Simulation summary

crystal & symmetry & case & functional & remark & result \\
\hline
clean MgO(100) surface & - & intact adsorbed SiMe3(NHSiMe3), surface concentration Γ = 0.71 nm⁻² & r²SCAN on r²SCAN+rVV10 geometries & - & ΔE_vac (adsorbate-covered minus adsorbate-free surface) -0.28 eV \\
h-boron nitride & #194 & Mg-for-B substitution next to a N-on-B antisite defect, at the measured lattice, charge +2, C1 symmetry, atom: the defect's N, with 3 N as neighbours & GGA-PBEsol & - & highest local vibrational mode (LVM) frequency with only this atom allowed to move 1186 1/cm \\
anatase TiO2 with 1 Er for Ti and 1 interstitial H in 16 formula units & - & lowest arrangement found, stress-free, space group Pm, the ideal anatase cell's axes a ≤ b & PBEsol on r²SCAN+rVV10 geometries & this method missed its lab check & aa component of the electronic dielectric tensor 6.39; high-frequency dielectric constant along b 6.53; optical dielectric constant along the c axis 5.96 \\
aqueous cleavage of the Sn-O bond of Sn(CH3)2(OH)-OSn(OH)2CH3 (a cluster model of a tin-oxo resist) by water & - & neat H₂O, hydrolytic route, 3 added explicit H₂O & ωB97M-V/C-PCM//B3LYP-D4 & this method missed its lab check; rough, as its top isn't a saddle; the metal has fewer neighbors than in many solids, so may react far more easily than its film; the metal may hold too few waters; ωB97M-V's barriers on metals are below measured ones; forms with a further bridge, which can be much lower, were left out & Gibbs energy of activation at 25 °C taken as the largest increase from the reactants or any preceding minimum 39.8 kJ/mol; log10 of the per-bond transition state theory rate in s⁻¹ at 25 °C in pure H2O 5.8 \\
Zr-site co-substituted BaZrO3 perovskite (1 Y + 1 Ta, 8-f.u. cell) & - & lowest-energy configuration located, stress-free, space-group symmetry P4/m, a_pc ≤ b_pc ≤ c_pc, clamped single domain at 0 K & r²SCAN+rVV10 with PBEsol's Born charges and ε∞ & not checked against measurements & large-signal ε_r (E ∥ b, ±1 MV/cm) 60.9; electric-field-induced polarisation in the b direction under 1 MV/cm 5.30 μC/cm²; stored energy density U under an electric field of 1 MV/cm along b 2.58 J/cm³ \\
β-gallia & - & Sn-for-Ga substitution next to a Ga vacancy, charge -1, spin 1/2, on the Ga site with 4 O at a mean 1.84 Å and the Ga site with 4 O at a mean 1.84 Å, about Cs symmetry, nucleus: O with 2 Ga at 1.98 to 1.99 Å, with the most spin & HSE & this charge is never the stable one & integrated p spin density inside the atomic PAW sphere 0.734 electrons \\
gas-phase proton-transfer reaction B(CH3)(NH2)2 + NH3 → B(NH2)3 + CH4 & - & - & ωB97M-V//ωB97X-D3(BJ) & - & molar reaction enthalpy Δ_rH at T = 298 K -72.8 kJ/mol; Gibbs free energy of reaction at 100 °C and 1 bar -73.8 kJ/mol; Gibbs free energy of reaction at 200 °C and 1 bar -73.9 kJ/mol; Gibbs free energy of reaction at 300 °C and 1 bar -74.0 kJ/mol; Gibbs free energy of reaction at 400 °C and 1 bar -74.0 kJ/mol \\
hydroxylated (0001) slab of wurtzite ZnO (bridging OH: 5.6 nm⁻²) & - & surface Zn atom (bonded to 3 O, and to S of the adsorbate; 1.3 Å below the adsorbate-free surface's top heavy atom) beside intact adsorbed EtSH, surface concentration Γ = 0.92 nm⁻² & r²SCAN ΔSCF on r²SCAN+rVV10 geometries & its lab check passed, but had no case like this; the slab has an unscreened polarization field; the slab's own field lowers the top's lines by roughly 0.2 eV against the substrate's; at best metastable, as a reacted form is lower; a bond of the surface opens & Zn 2p3/2 BE shift from the substrate signal 0.42 eV; initial-state part of BE(Zn 2p3/2) − BE(substrate Zn 2p3/2) 0.49 eV \\
wurtzite GaN & P63mc & Cd on Ga's site next to Zn on Ga's site, net spin 1 μB at charge -1 and 0 μB at charge -2, in a metastable form at charge -2 & HSE & the pair isn't bound at some charges; such energies were too low in their lab check & photon energy of vertical emission on electron capture at charge -1, if radiative 1.51 eV; vertical defect-to-conduction-band transition energy, initial charge -2 2.32 eV; vertical emission energy for recombination of a valence band hole with the defect in charge state -2 0.89 eV; vertical photoionisation energy for hole release from charge state -1 1.70 eV \\
bare Ni(111) substrate & - & ordered monolayer of the phosphonic acid C6H7O3P (R-PO(OH)2 → RPO3H* + ½ H2, R = phenyl), grafting density 3.85 molecules/nm², 2 per simulation cell & rev-vdW-DF2 & - & average number of bonds formed with the substrate 3 per molecule; average length of the bonds between the molecule's oxygen and surface nickel 2.07 Å \\
gold & #225 & substitutional W on the Au site at the 1/2⟨110⟩ edge dislocation, 1/2⟨110⟩(111) slip system, dislocation line along ⟨112⟩, one defect every 10.0 Å along the dislocation & RPBE on PBEsol geometries & the same calculation in r2SCAN missed its lab check in other metals; only the best place tried, as it's hardly bound or is repelled & defect–dislocation interaction energy, with attraction counted as positive 0.03 eV \\
divanadium nitride & #162 & diffusion of interstitial Rh & RPBE on r²SCAN geometries & not checked against measurements & migration barrier within the (001) plane 2.11 eV; E_m (3D) 2.87 eV; highest saddle-point energy along the Rh diffusion path relative to bulk Rh 6.28 eV \\
reaction Co(iPr-amd)2* → Co(iPr-amd)* + iPr-amd* on Si-terminated CoSi2(111) precovered with 6.1 Co per nm² & - & 1.49 nm² cell, iPr-amd: N,N'-diisopropylacetamidinate & harmonic transition-state theory on r²SCAN+rVV10//rev-vdW-DF2 & the same calculation in rev-vdW-DF2 missed its lab check on clean surfaces' barriers; the program warned about an electronic state; DFT didn't follow the whole path; may be too fast, as any rise to the separated fragments isn't counted; may be bound too weakly, as this method favours another spin & lg(k_fwd/s⁻¹) at 200 °C 13.0; lg(k_fwd/s⁻¹) at 300 °C 13.1; lg(k_fwd/s⁻¹) at 400 °C 13.1 \\
the aqueous cleavage of the Sc-N bond of Sc(OH)2(H2O)-NHSc(OH)2(H2O) (a cluster model of ScN) by HF with H3O⁺ & - & 3 further explicit waters, etchant at 1 mol/L, its parts already together, a path on which the metal first binds the new group & PBE0-D3(BJ)/SMD//B3LYP-D4 & this method missed its lab check; includes the metal's uptake of water; the metal may hold too few waters; forms with a further bridge, which can be much lower, were left out & ΔG_TS1 relative to the sum of the isolated reactants (Sc–F bond making, T = 25 °C) -118.2 kJ/mol; Gibbs free energy ΔG at 25 °C of the second transition state, in which the Sc–N bond breaks and H is transferred, referenced to infinitely separated reactants -130.5 kJ/mol; Gibbs energy ΔG of the post-reactive complex relative to the reactants at infinite separation (25 °C) -237.5 kJ/mol \\
near-interfacial Cu_i defect in a SiO2/Si3N4 stack & - & 0.5 Å into the amorphous SiO2 from interface 2, bonded to 2 N + 2 O at charge +2, bonded to 1 N + 1 O + 2 Si at charge -1, Fermi level at the VBM of amorphous Si3N4, against fcc Cu & r²SCAN & one site in one model; its depth differs with its charge; not checked against measurements & E_f (q = +1) 0.86 eV \\
perovskite SrTiO3:Ca,Zr (4 Ca_Sr + 4 Zr_Ti per 8 f.u.) & - & 1 SQS cell, unstressed, sp. gr. P1, a_pc ≤ b_pc ≤ c_pc, monodomain, 0 K, const. strain & LDA & the same calculation in r2SCAN+rVV10 missed its lab check; the perovskite cell's tilts and polarity may come from its cation order; the cell is polar, so this may be a frozen ferroelectric's response; omits the quantum motion that keeps real SrTiO3 non-polar & a-axis relative permittivity between −1 and +1 MV/cm 88.0; field-induced polarization along a at 1 MV/cm (stiffer sense) 5.98 μC/cm²; volumetric energy density on charging to 1 MV cm⁻¹ in the dielectrically stiffer sense along a 2.69 J/cm³; change in a-axis polarization from 0 to 1 MV/cm for the field polarity with the larger response 9.42 μC/cm²; energy-storage density W at E = 1 MV/cm (E ∥ a, softer sense) 3.75 J/cm³ \\
diamond cubic silicon & - & substitutional Ga next to interstitial Mn, spin-5/2 defect with charge +1 in a roughly C_3v configuration & r²SCAN on HSE06 geometries & - & total spin population on the Ga atoms 0.07 electrons; total spin population on the Mn atoms 3.94 electrons; total spin population on the Si atoms 0.99 electrons \\
ordered AlSb0.75As0.25 & #215 & Se-for-Sb substitution, ordered alloy, chemical potentials referenced to the elemental phases & HSE & not checked against measurements & formation energy (E_F = E_g/2) -0.71 eV; defect charge state q (E_F at midgap) 1 e; formation energy E_f of the defect with charge +1 for a Fermi level at the top of the valence band -1.42 eV \\
wurtzite AlN with 8.33% Mg and 8.33% Si on the cation sublattice & - & film orientation (0001), +3% biaxial strain, single quasi-random Al40Mg4Si4N48 supercell, lowest unconstrained path located for switching 48 formula units & LDA & not checked against measurements & ferroelectric switching barrier 71.5 meV per formula unit \\
N2H4(a) → NH2NH(a) + H(a) on Ru(0001) precovered with 1.3 1,5-COD/nm² & - & 1.59 nm² cell, cod: 1,5-cyclooctadiene & optB88-vdW//rev-vdW-DF2 & the same calculation in rev-vdW-DF2 missed its lab check on clean surfaces' barriers; the clean surface's cell may differ in width & ΔE_TS relative to the clean surface (gas-phase reference for both) 0.40 eV \\
slab of W(110) with preadsorbed O (0.50 ML, 2×1 pattern, threefold hollow positions) and 7.1 Cl atoms subsequently adsorbed per nm² & - & reaction HCl(g) → Cl(surface) + 1/2 H2(g), lateral cell area of 1.13 nm² & r²SCAN+rVV10 & this method missed its lab check; a rebuilt layer, which a real surface needn't reach & coverage-averaged reaction energy, 0 → this coverage -1.23 eV \\
PH3 adsorbed on β-Si3N4(0001) with 6.0 Si-H and 6.0 NH per nm² & - & coverage 0.67 per nm², intact & rev-vdW-DF2//r²SCAN+rVV10 & not checked against measurements & adsorption energy E_ads (negative = exothermic) -0.27 eV \\
a-GeSe & - & reaction Ge-Ge + HF → Ge-F + H-Ge of one molecule with one Ge-Ge bond, cleaving one typical 2.5 Å bond, attacked Ge center with 2 Se and 2 Ge ligands, leaving Ge with 2 Se and 2 Ge, angles to the bond at the leaving atom 92°, 99° and 144° & r²SCAN+rVV10 & this method missed its lab check on reaction energies; a learned potential made the glass & reaction Gibbs energy at 25 °C and 1 bar partial pressure of each gas 0.79 eV; reaction Gibbs energy at 400 °C and 1 bar partial pressure of each gas 1.34 eV; reaction Gibbs energy at 900 °C and 1 bar partial pressure of each gas 2.04 eV \\
amorphous HfF4 & - & reaction Hf* + 4 F* + 4 H2(g) → Hf vacancy + HfH4(g) + 4 HF(g) at a top Hf atom (originally bonded to 6 F), lateral cell area of 1.39 nm² & HSE06-D3(BJ)//r²SCAN+rVV10 & r2SCAN+rVV10 missed its lab check on which materials etch; one site of one small amorphous model & overall reaction energy, normalized per atom removed 11.53 eV \\